Calculated properties

formula & case & method & remark & energy of the +2/+1 transition level relative to the valence-band edge of GaN [eV] & energy of the +1/0 transition level relative to the valence-band edge of GaN [eV] \\
\hline
Ga dangling bond (backed by three N) with added NH2 near the interface of HfO2 on GaN(0001) & 0.7 Å into the GaN from interface 1, the Ga face, (0001), of GaN against HfO2 & HSE06 & one site in one model; a metastable level; a lower structure may be missing; the passivant also bonds to other atoms; its depth differs with its charge; this method missed its lab check & 1.47 & 0.15 \\
O on N's site with added H near the interface of pseudomorphic Al0.25Ga0.75N on GaN(0001) & 4.2 Å into the GaN from interface 1, the Ga face, (0001), of GaN against Al0.25Ga0.75N & TASK & one site in one model; a metastable level in HSE06; the passivant doesn't stay bonded at the defect; the same calculation in HSE06 missed its lab check & 3.10 & 0.75 \\